Within HSE06 (relaxed in HSE06), a substitutional nitrogen impurity (N_O) in low-density (4.75 g cm⁻³) amorphous InGaZnO4 (averaged over sites) (remark: a learned potential made the glass; not checked against measurements, and a related check on crystals missed; the RPA puts such levels lower in energy) is found to have a charge-state transition level (+/-) under the CBM of 1.00 eV.

interstitial H in amorphous In-Zn oxide (In:Zn = 1:2) (156-atom sample no. 2) was studied in HSE06 (relaxed in HSE06) (remark: a learned potential made the glass; not checked against measurements; the RPA puts such levels lower in energy; corrected for the glass's own relaxation), where its thermodynamic transition level (+1/-1) below EC (most favorable site per charge state, only hydride configurations at q = -1) equals -1.18 eV and its thermodynamic (+1/-1) level measured downwards from the conduction band minimum, with the site optimized separately for each charge state equals -0.78 eV.